Within rSCAN, a neutral S-on-Sn antisite (next to 6 S) in Sn4S7Se (R3m) (24-atom cell, from the pure elements) (remark: doubtful: it includes the strain energy of another functional's geometry) is found to have a defect formation energy of 3.64 eV.

A neutral Mg-on-Zn antisite in Mg2ZnO3 (I4/mmm) (under +0.75% of biaxial strain in the (001) plane, 30-atom cell, from the pure elements) was studied in AM05 (remark: doubtful: it includes the strain energy of another functional's geometry), where its defect formation energy equals -2.78 eV.

Within PBE, a neutral Sr vacancy in BaSrAl2As2 (Pm) (24-atom cell, from the pure elements) (remark: doubtful: it includes the strain energy of another functional's geometry) is found to have a defect formation energy of 2.22 eV.

A neutral missing Mo atom (v(Mo)) in intermetallic TaMo (Cmmm, no. 65) (Ta-rich limit, 32-atom supercell) was studied in SevenNet-0 (machine-learned potential), where its defect formation energy equals 2.20 eV.

Within PET-OMat-S+D3(BJ) (machine-learned potential), a neutral missing Te atom (v(Te)) (site 4 of 6) in Bi2SbTe3 (P3m1, no. 156) (vs. pure elements, 36 atoms/cell) is found to have a defect formation energy of 1.54 eV.

Within RPBE, neutral H at an interstitial site (H(i)) in calcium gallium phosphide (CaGa2P2) (P63/mmc, no. 194) (vs. pure elements, 30 atoms/cell) (remark: doubtful: it includes the strain energy of another functional's geometry) is found to have a defect formation energy of 1.76 eV.

A neutral missing Ga atom (v(Ga)) (next to 1 Ga and 3 Se) in InGa3TeSe3 (P3m1, no. 156) (-0.75% biaxial strain in the (0001) plane of the ordered structure, 32-atom supercell, referenced to the pure elements) was studied in PET-OMat-S+D3(BJ) (machine-learned potential), where its defect formation energy equals 1.40 eV.

Within PBEsol, a neutral S antisite on the Se site (S(Se)) in ordered CdS0.5Se0.5 (P4/mmm, no. 123) (vs. pure elements, 32 atoms/cell) is found to have a defect formation energy of -0.22 eV.

A neutral missing Pt atom (v(Pt)) (next to 6 Ga and 7 Pt) in intermetallic Pt5Ga3 (Cmmm, no. 65) (Ga-rich limit, 32-atom supercell) was studied in r2SCAN, where its defect formation energy equals -0.09 eV.

Neutral H at an interstitial site (H(i)) in tungsten nitride (WN) (P-3m1, no. 164) (W-rich limit, 36-atom supercell) was studied in PET-MAD-S 1.6 (machine-learned potential), where its defect formation energy equals 1.93 eV.

A neutral missing Al atom (v(Al)) in Ga2AlPSb2 (P3m1, no. 156) (vs. pure elements, 24 atoms/cell) was studied in PBEsol, where its defect formation energy equals 1.81 eV.

Within r2SCAN, neutral H at an interstitial site (H(i)) in potassium ruthenium molybdenum oxide (K2RuMoO6) (P4/mmm, no. 123) (vs. pure elements, 30 atoms/cell) is found to have a defect formation energy of -0.19 eV.

Within PBEsol, a neutral missing La atom (v(La)) in B1 LaAs (As-rich limit, 54-atom supercell) is found to have a defect formation energy of 3.80 eV.

Within r2SCAN, a neutral missing Zr atom (v(Zr)) in ordered Zr0.5Ti0.5N (P4/mmm, no. 123) (vs. pure elements, 32 atoms/cell) (remark: doubtful: it includes the strain energy of another functional's geometry) is found to have a defect formation energy of 3.66 eV.

Within LDA, a neutral missing P atom (v(P)) (next to 1 Al, 2 Ga and 1 In) in indium gallium aluminum phosphide (InGaAlP3) (Cm, no. 8) (+1.6% biaxial strain in the (100) plane of the ordered structure, 36-atom supercell, referenced to the pure elements) (remark: doubtful: it includes the strain energy of another functional's geometry) is found to have a defect formation energy of 3.44 eV.

A neutral S antisite on the Hg site (S(Hg)) (site 2 of 3) in Cd3Hg3SSe5 (P3m1, no. 156) (vs. pure elements, 36 atoms/cell) was studied in PBEsol, where its defect formation energy equals 1.98 eV.